Computed values

Q: What does HSE06 on r2SCAN geometries give for a Zn atom (bonded to 4 O; 3.25 Å from the defect) at interstitial H (charge -1; as a hydroxyl; nearest metals Zn at 2.5 Å, Zn at 2.6 Å, Zn at 2.7 Å, Zn at 2.7 Å and Zn at 2.8 Å) in amorphous In-Zn-O with In:Zn = 1:3 (remark: such values missed their lab check; a learned potential made the glass; it may ionize in a larger cell; metals trap two of the electrons, and in HSE06 such forms are almost never as stable as charge +1; includes a lasting rearrangement of the glass)?
A: The zinc-67 quadrupolar coupling C_Q is -22.9 MHz.

Q: What does r2SCAN give for a Zn atom (bonded to 4 O; 3.94 Å from the defect) at an O vacancy (charge +2; the missing O was bonded to 1 In and 2 Ga; nearest metals Ga at 1.7 Å, Ga at 2.2 Å, In at 2.3 Å, Zn at 3.1 Å and In at 3.3 Å) in amorphous In-Ga-Zn-O (In:Ga:Zn = 2:1:1) (remark: such values missed their lab check; a learned potential made the glass; includes a lasting rearrangement of the glass)?
A: The zinc-67 quadrupolar coupling C_Q is 22.0 MHz and the EFG asymmetry parameter η is 0.07.

Task: estimate the HSE06 on r2SCAN geometries result for a Zn atom (bonded to 4 O; 3.36 Å from the defect) at an O vacancy (charge +2; the missing O was bonded to 2 Ga and 1 Zn; nearest metals Zn at 2.8 Å, Ga at 2.9 Å, Ga at 3.0 Å, Zn at 3.0 Å and Ga at 3.3 Å) in amorphous Ga-Zn-O with Ga:Zn = 1:2 (remark: such values missed their lab check; a learned potential made the glass; includes a lasting rearrangement of the glass).
Answer: zinc-67 quadrupolar coupling C_Q 25.4 MHz

Task: estimate the r2SCAN result for a Zn atom (bonded to 4 O at 1.96 to 2.05 Å) in amorphous In-Ga-Zn-O (In:Ga:Zn = 5:1:3) (defect-free, quenched sample 6) (remark: such values missed their lab check; a learned potential made the glass).
Answer: zinc-67 quadrupolar coupling C_Q -20.4 MHz and EFG asymmetry parameter η 0.68